Simulation summary

formula	symmetry	system	functional	result	observed
AgInSe2	I-42d	temperature: 300	Boltzmann equation in PET-MAD, on a structure that the potential relaxed and DFT didn't	share of the lattice thermal conductivity that is tunnelling between modes at 300 K by the Boltzmann equation in a learned potential 18.90 %; share of the heat-carrying phonons' scattering that is by four-phonon collisions at 300 K by the Boltzmann equation in a learned potential 43.6 %; free path beyond which half of the heat is carried at 300 K by the Boltzmann equation in a learned potential 11.1 nm; lattice thermal conductivity along a at 300 K by the Boltzmann equation in a learned potential 0.66 W/(m K); lattice thermal conductivity along b at 300 K by the Boltzmann equation in a learned potential 0.66 W/(m K); lattice thermal conductivity along c at 300 K by the Boltzmann equation in a learned potential 0.68 W/(m K)	thermal conductivity 3 W/(m K) (298 K)
orthorhombic CsFe₄Te₄	Cmmm	-	r²SCAN	largest atomic moment 3.16 μB; magnetisation 0.00 T; size of the spin polarisation at Fermi level 0.00 %; lead of parallel spins over the best other order -137 meV per magnetic atom	-
tetragonal HgIn₄P₅	I4̄	-	r2SCAN+rVV10, with independent particles	film's extinction coefficient k at 193 nm 2.47; film's refractive index n at 193 nm 1.50; thickness for an optical density of 3 at 193 nm 44 nm	-
Si2TeS	Cc	-	r2SCAN+rVV10	formation energy -0.25 eV/atom	-
Tb2ScSe3	P-3m1	(01-12) surface	r²SCAN	work function 2.81 eV	-
hexagonal Al₃Hf₂Ir	P6₃/mmc	-	PBEsol	shear modulus 93 GPa; Young's modulus 234 GPa	-
orthorhombic Ga₄P₆Zn₃	C222	-	HSE06	calculated least direct gap 0.69 eV; calculated band gap with spin-orbit coupling 0.67 eV; density 4.29 g/cm³; energy above competing phases 94 meV/atom	-
orthorhombic Fe₂Pd	Cmcm	start: PBEsol	G0W0@PBEsol	lifetime of electrons at 2 eV by G0W0 from PBEsol 1.9 fs; inelastic mean free path of electrons at 2 eV by G0W0 from PBEsol 0.8 nm; lifetime of holes at 2 eV by G0W0 from PBEsol 2.9 fs; inelastic mean free path of holes at 2 eV by G0W0 from PBEsol 0.5 nm; inelastic mean free path of electrons at 5 eV by G0W0 from PBEsol 1.2 nm; ratio of majority to minority electrons' paths at 2 eV by G0W0 from PBEsol 29.6	-